Calculated properties

formula  system  method  effective coordination number of V  mean bond length of V [Å]  effective coordination number of Hf  mean bond length of Hf [Å]  effective coordination number of Zr  mean bond length of Zr [Å]
orthorhombic Pbca (antipolar) Hf₀.₅Zr₀.₅O₂ doped with V at a 12.5% cation-site fraction, charge balanced by cation vacancies at a 3.12% cation-site fraction  fully relaxed, single Zr₁₄Hf₁₃V₄O₆₄ SQS  r2SCAN+rVV10  4.0  1.808  6.7  2.124  6.7  2.141